Simulation summary

crystal	case	method	remark	E_mix (reference: HfZrSe2Te2 and HfZrS2Te2 sheets of the same type) [meV atom⁻¹]
HfZrSeSTe2	sheet	GGA-PBE	doubtful: it includes the strain energy of another functional's geometry	1.665
Hf2Zr2Se3STe4	nanosheet	PET-MAD-S 1.6 (machine-learned potential)	-	0.176